First-principles data

Within vdW-DF3-opt2, an ordered Ga0.2Al0.8N(110) slab in I4/m, tetragonal (4.6 Å film) is found to have a theoretical direct band gap of 1.885 eV.

a Na2ThAs2(10-11) slab in P-3m1, trigonal (10.3 Å film) was studied in HSE06, where its theoretical direct band gap equals 0.539 eV.

Within HISS, the (11-20) surface of SrCaZn2Si2 in P-3m1 (10.5 Å film) is found to have a theoretical direct band gap of 0.516 eV.

Within HSE06, BSi2As in I-42d is found to have a theoretical direct band gap of 0.659 eV and a hole conductivity effective mass (directional harmonic mean) of 0.254 m₀.

Within N12-SX, the (100) surface of LuHOSe in P21/m (15.2 Å film) is found to have a theoretical direct band gap of 3.684 eV.

pyrite-type GeN2 in Pa-3, cubic was studied in HISS, where its theoretical direct band gap equals 5.321 eV.

Hf2PtNiSi2 in R3m, rhombohedral was studied in HSE12s, where its theoretical direct band gap equals 1.699 eV and its hole conductivity effective mass (directional harmonic mean) equals 0.521 m₀.

a RaAs2O6(10-11) slab in P-31m, trigonal (10.4 Å film) was studied in BEEF-vdW, where its theoretical direct band gap equals 3.117 eV.

InTaO4 in Cmmm, orthorhombic was studied in HSE06, where its theoretical direct band gap equals 4.191 eV.

BaTeSe2 in C2/c, monoclinic was studied in HSE12, where its theoretical direct band gap equals 1.368 eV and its hole conductivity effective mass (directional harmonic mean) equals 0.551 m₀.

BeCd3S4 in I-42m, tetragonal was studied in HSEsol, where its theoretical direct band gap equals 2.568 eV.

Within r²SCAN, ZrGeO4 in I41/a is found to have a theoretical direct band gap of 4.661 eV.